| compound | symmetry | method | remark | result | expt. |
|---|---|---|---|---|---|
| Ir5Pt | P4/mmm | GAM | without LO-TO splitting | ω<sub>max</sub>(Γ) 202 cm-1 | - |
| CdPrRbSe<sub>3</sub> | Cmcm | DFT (PBEsol) | - | magnetization M 0.3 Bohr magnetons per atom | - |
| 2H-MoSSe | P6<sub>3</sub>mc | r2SCAN+rVV10 | - | elastic stiffness c44 17.91 GPa; Poisson's ratio ν<sub>H</sub> in the Hill approximation 0.204 | - |
| LiCuPb2Cl6 | R3 | MS1 | - | calculated direct band gap 2.526 eV | - |
| SnCdRb<sub>2</sub>Te<sub>4</sub> | I-42m | DFT (PBEsol) | - | elastic stiffness c33 44.93 GPa; elastic stiffness c44 7.63 GPa; Poisson's ratio ν<sub>H</sub> in the Hill approximation 0.270; aggregate compressional wave velocity V<sub>P</sub> 2.384 km s⁻¹; aggregate shear-wave velocity V<sub>S</sub> 1.339 km s⁻¹; θ<sub>D</sub> from elastic constants 135.5 K | - |
| NaHCl2 | Pnnm | DFT (PBEsol) | - | CBM effective mass 0.42 m0 | - |
| CTe2 | Cmce | DFT-LDA | - | cell volume per atom 28 Å^3/atom | - |
| WTl<sub>3</sub>O<sub>3</sub>F<sub>3</sub> | R3 | AM05 | doubtful | hole effective mass (harmonic mean over directions) 1.536 m0 | - |
| NiPt<sub>2</sub>Cu<sub>3</sub> | P3m1 | r2SCAN meta-GGA | - | N(E) within ~0.2 eV of E<sub>F</sub> 0.602 states/eV per atom; spin polarisation in the vicinity of the Fermi level -44.41 %; largest on-site spin moment 0.924 Bohr magnetons | - |
| Co<sub>7</sub>Rh | P-6m2 | r2SCAN meta-GGA | - | cell volume per atom 11 Å^3/atom | - |
| Pt<sub>3</sub>Mn<sub>5</sub> | P4/mmm | DFT (PBEsol) | doubtful | E<sub>f</sub> -0.2 eV/atom | - |
| SiO<sub>2</sub> | P1 | DFT (PBEsol) | - | lowest q = 0 optical phonon frequency ν<sub>opt</sub> (minus sign if imaginary) 50.40 cm-1; average high-frequency dielectric constant 2.051; directionally averaged long-wavelength refractive index 1.432 | SiO2 (amorphous): electronic permittivity 2.13; SiO2 (quartz, P3121): refractive index 1.544 (at 589 nm, birefringent) |